Computed values

* absorbed moisture (a single H2O, molecular or as two -OH groups) in low-density amorphous InGaZnO4 at 5.53 g/cc, at a site beside a void where it rests at charge 0 as two hydroxyls, with O bonded to Ga at 1.97 Å, In at 2.15 Å, and O bonded to Ga at 1.93 Å, In at 2.16 Å: DD-PBE0 (remark: a learned potential made the glass; not checked against measurements, and a related check on crystals missed; one site in one model) energy as two hydroxyls less that as the whole molecule -0.06 eV